DFT results

| formula | case | method | remark | result |
|---|---|---|---|---|
| reaction of ScClF₂ with HF to form ScF₃ and HCl in the gas phase | - | collision-limit rate theory on ωB97M-V//ωB97X-D3(BJ) | this method missed its lab check on rates; no saddle was found, and the real rate may be far lower | log10 of an upper limit on the reaction probability per collision at 400 °C in the high-pressure limit -0.1 |
| exchange reaction TiH₂Br₂(g) + BH₃(g) → TiH₃Br(g) + BH₂Br(g) | - | collision-limit rate theory on ωB97M-V//ωB97X-D3(BJ) | not checked against measurements; no saddle was found, and the real rate may be far lower; the pair may be trapped as a complex | log10 of an upper limit on the reaction probability per collision at 100 °C in the high-pressure limit -15.4; log10 of an upper limit on the reaction probability per collision at 200 °C in the high-pressure limit -12.1; log10 of an upper limit on the reaction probability per collision at 300 °C in the high-pressure limit -9.9; log10 of an upper limit on the reaction probability per collision at 400 °C in the high-pressure limit -8.3 |
| gas-phase protolysis NiH(tmeda)Cl + H2 → NiH2(tmeda) + HCl | tmeda: tetramethylethylenediamine | collision-limit rate theory on ωB97M-V//ωB97X-D3(BJ) | this method missed its lab check on rates; no saddle was found, and the real rate may be far lower; a ground state's spin is unsure; needs a change of spin, so may be far slower | log10 of an upper bound on the reaction probability per collision (100 °C, triplet path, high-pressure limit) -19.3; log10 of an upper bound on the reaction probability per collision (200 °C, triplet path, high-pressure limit) -15.3; log10 of an upper bound on the reaction probability per collision (300 °C, triplet path, high-pressure limit) -12.7; log10 of an upper bound on the reaction probability per collision (400 °C, triplet path, high-pressure limit) -10.9 |
| reaction of Sc(CH₃O)Cl₂ with CH₃OH to form Sc(CH₃O)₂Cl and HCl in the gas phase | - | collision-limit rate theory on ωB97M-V//ωB97X-D3(BJ) | this method missed its lab check on rates; no saddle was found, and the real rate may be far lower; the pair may be trapped as a complex | log10 of an upper limit on the reaction probability per collision at 100 °C in the high-pressure limit -4.6; log10 of an upper limit on the reaction probability per collision at 200 °C in the high-pressure limit -3.8; log10 of an upper limit on the reaction probability per collision at 300 °C in the high-pressure limit -3.3; log10 of an upper limit on the reaction probability per collision at 400 °C in the high-pressure limit -2.9 |
| gas-phase protolysis Cu(iPr-amd) + H2O2 → Cu(OOH) + HiPr-amd | HiPr-amd: N,N'-diisopropylacetamidine, iPr-amd: N,N'-diisopropylacetamidinate | collision-limit rate theory on ωB97M-V//ωB97X-D3(BJ) | this method missed its lab check on rates; no saddle was found, and the real rate may be far lower; the pair may be trapped as a complex | log10 of an upper limit on the reaction probability per collision at 100 °C in the high-pressure limit -4.9; log10 of an upper limit on the reaction probability per collision at 200 °C in the high-pressure limit -3.5; log10 of an upper limit on the reaction probability per collision at 300 °C in the high-pressure limit -2.6; log10 of an upper limit on the reaction probability per collision at 400 °C in the high-pressure limit -2.0 |
| the gas-phase protolysis In(CH3O)2F + CH3OH → In(CH3O)3 + HF | - | collision-limit rate theory on ωB97M-V//ωB97X-D3(BJ) | this method missed its lab check on rates; no saddle was found, and the real rate may be far lower | log10 of an upper limit on the reaction probability per collision at 100 °C in the high-pressure limit -6.3; log10 of an upper limit on the reaction probability per collision at 200 °C in the high-pressure limit -5.3; log10 of an upper limit on the reaction probability per collision at 300 °C in the high-pressure limit -4.6; log10 of an upper limit on the reaction probability per collision at 400 °C in the high-pressure limit -4.1 |